| Crystal | Case | Functional | Shortest C_ads–Ru_surf bond distance [Å] | Shortest N_ads–Ru_surf bond distance [Å] | Largest adsorption-induced change in C-N bond length [Å] | Maximum adsorption-induced C–C bond length change [Å] | Largest adsorption-induced change in N-H bond length [Å] |
|---|---|---|---|---|---|---|---|
| imidazole adsorbed on bare Ru(0001) | not dissociated, surface concentration 0.99E14 cm-2 | r²SCAN+rVV10 | 2.16 | 2.14 | 0.088 | 0.065 | 0.010 |